Computed values

With DFT (r2SCAN), we obtain for S substituting for Si at the coincidence interface of tetragonal WSi2(110) with Ta-terminated WC-type TaN(0001) (1 solute per 0.71 nm², 4:9 surface unit cell match, twist angle 0.2°, TaN strain 3.1% and 2.3%) (remark: not checked against measurements; an idealized interface, with no sites tried inside the TaN; the host has moments that may be an artifact; the conductor would break within itself first) an E_seg,FS (substitutional site in bulk WSi2, solute on the WSi2 fracture surface, negative if favourable) of -3.14 eV.